Within optB88-vdW, Ti₆PtIn (space group Pm3̄, no. 200) is found to have a formation enthalpy of -0.39 eV atom⁻¹.
Within HISS, Ta₂Mo₅Co (space group Pmmm, no. 47) is found to have a V/N of 15.5 Å³/atom.